Computed values

* EuPdCd$_{4}$ (No. 63): PBE+U net spin moment 1.20 Bohr magnetons per atom